When a bilayer of ZrSSe (S-Zr-Se from the bottom) on GaSe sliding from AbbA BcA to AbbA CaB stacking (sites lettered from the bottom, anions in capitals, strained to a common lattice) is calculated with rev-vdW-DF2 (remark: not checked against measurements), the a is 3.748 Å, the change in the electrostatic potential rise from the vacuum below to the vacuum above is 51.5 mV and the out-of-plane 2D switchable polarisation (magnitude of ΔPz/2) is 0.228 pC/m.
We ran r2SCAN+rVV10 on the reaction Ga-O-H* + SiMe3(NMe2) → Ga-O-SiMe3* + HNMe2 (next cycle's ligand exchange; following O-H* + GaMe3 → O-GaMe2* + CH4 and then O-GaMe2* + H2O → O-GaMe(OH)* + CH4 and then O-GaMe(OH)* + H2O → O-Ga(OH)2* + CH4; the grafted Ga is bonded to one O and one OH of the surface) on α-cristobalite SiO2(101) surface with 4.9 single silanol groups/nm² (1.63 nm² cell) (remark: the starting surface has a lower form) and found that its ZPVE correction to ΔE‡ referenced to the adsorbed reactants is -0.04 eV, its ZPE correction to the TS energy (relative to separated reactants) is -0.03 eV and its ZPE(separated products) − ZPE(separated reactants) is 0.06 eV.
When the band of the bend of OH bonded to Al and Hf (the higher in wavenumber of 2 such; one mode per cell) at the reacting site after the step O-H* + AlEt3 → O-AlEt2* + C2H6 on hydroxylated monoclinic HfO2(-111) with terminal and bridging OH densities of 2.3 and 2.3 nm⁻² respectively (1.3 nm² cell) is calculated with rev-vdW-DF2 (remark: not checked against measurements; the product may have lower forms), the IIR per cell (E ⊥ surface) is 69 km/mol.
We ran ωB97X-D3(BJ) on the transition state of the gas-phase protolysis Ti(N(CH3)2)3Cp + HCOOH → Ti(N(CH3)2)2(HCOO)Cp + HN(CH3)2 (singlet path, step 1 of 2) and found that its titanium–nitrogen distance for the bond that the reaction cleaves is 2.05 Å, its Mayer bond order (MBO) of the Ti–N bond cleaved during the reaction is 0.71, its hydrogen–oxygen distance for the bond that the reaction cleaves is 1.15 Å, its Mayer bond order (MBO) of the H–O bond cleaved during the reaction is 0.65, its Ti-O bond distance (bond that forms during the reaction) is 3.69 Å and its bond order (Mayer) of the Ti–O bond formed on going from reactants to products is 0.03.
When C_O-H complex near the a-SiO2/a-InGaZnO4 interface (6.4 Å into the amorphous InGaZnO4 from interface 2) is calculated with r2SCAN meta-GGA (remark: one site in one model; a metastable level in HSE06; the glass itself may hold the carrier; includes a wider rearrangement of the stack; an unsure charge correction; its depth differs with its charge; the same calculation in HSE06 missed its lab check), the ε(+4/+3) − E_VBM, a-InGaZnO4 is 0.55 eV.
When a Zn atom (neighbours O at 1.91, 1.93 and 1.94 Å; nearest metal Zn at 3.14 Å; 2.66 Å from the defect) at an O vacancy (charge +2; the missing O was bonded to 3 In and 1 Zn; nearest metals In at 2.2 Å, In at 2.4 Å, Zn at 2.7 Å, In at 2.7 Å and Zn at 2.9 Å) in amorphous indium gallium zinc oxide with an atomic ratio of In:Ga:Zn = 3:1:1 is calculated with HSE06 on r2SCAN geometries (remark: such values missed their lab check; a learned potential made the glass), the QCC C_Q for Zn-67 is 49.1 MHz and the EFG tensor asymmetry is 0.24.
We ran harmonic transition-state theory on r2SCAN+rVV10//rev-vdW-DF2 on SiCl3I(a) → SiCl2I(a) + Cl(a) on CoSi2(110)-Co/Si (remark: the same calculation in rev-vdW-DF2 missed its lab check on barriers; a lower path, on which other bonds change too, may exist) and found that its log10(kf/s⁻¹) at 200 °C is 2.4, its log10(kf/s⁻¹) at 300 °C is 4.3, its log10(kf/s⁻¹) at 400 °C is 5.7, its log10 of the reverse rate coefficient in s⁻¹ per surface site at 300 °C, for unit coverages of the reacting species is -7.7 and its log₁₀ of the surface reaction probability per collision from the gas phase at 300 °C is -5.7.
We ran PBEsol on HSE06 geometries on Ga on Al's site next to Ti on Al's site in wurtzite AlN (space group P63mc) (charge 0, spin 1/2, about C1 symmetry, nucleus: Al with 4 N at 1.88 to 1.90 Å, 3.03 Å from the atom with the most spin) and found that its ²⁷Al nuclear quadrupole coupling constant (NQCC) is -1.50 MHz and its integrated spin magnetization in the atom's Voronoi volume is 0.007 electrons.